Simulation summary

formula	symmetry	case	theory	remark	E_surf [J m⁻²]
FeRh4Si2	R-3m	(10-11) slab, slab thickness = 6.9 Å	rMS-RPBEl	doubtful: it includes the strain energy of another functional's geometry	2.13
Co3Ag3Cu	R3m	(11-20) surface, 5.3 Å film	r2SCAN meta-GGA	-	1.34
ZrPdIn2	Cmcm	(010) slab, slab thickness = 10.4 Å	r2SCAN meta-GGA	-	1.15
CrRh4	I4/m	(110) slab, slab thickness = 12.6 Å	DFT (PBEsol)	-	3.05
Ca2ZrO4	Pbam	(100) slab, slab thickness = 14.2 Å	DFT (PBEsol)	-	1.41
Ca4AuSnN2	Amm2	(010) surface, 8.7 Å film	HSE06 hybrid DFT	doubtful: it includes the strain energy of another functional's geometry	1.14
Cu2In2Sb	C2/m	(100) slab, slab thickness = 8.6 Å	optB86b-vdW	doubtful: it includes the strain energy of another functional's geometry	0.61
Ti2TaNi2Al5	P4/mbm	(100) slab, slab thickness = 4.3 Å	r2SCAN meta-GGA	-	1.92
TiRhP	P-62m	(10-10) slab, slab thickness = 10.8 Å	vdW-DF-cx	doubtful: it includes the strain energy of another functional's geometry	2.76
PuOs2Si2	I4/mmm	(100) surface, 4.1 Å film	DFT-LDA	doubtful: it includes the strain energy of another functional's geometry	2.50
SrMnSb2	P4/nmm	(100) slab, slab thickness = 4.4 Å	PET-OMat-S (machine-learned potential)	not the ground state	0.49
Mg2Rh	P-62m	(10-10) slab, slab thickness = 6.5 Å	HSE06 hybrid DFT	doubtful: it includes the strain energy of another functional's geometry	1.30
Sr3Mg2	P4/mmm	(101) slab, slab thickness = 12.3 Å	r2SCAN meta-GGA	-	0.53
YGaGe	P3m1	(11-20) surface, 10.3 Å film	HISS	doubtful: it includes the strain energy of another functional's geometry	0.97
Pb2Sn4S3Se3	P-3m1	(10-10) slab, slab thickness = 7.2 Å	DFT (PBEsol)	-	0.37
B2 AlY	-	(110) slab, slab thickness = 10.1 Å	DFT (PBEsol)	-	1.22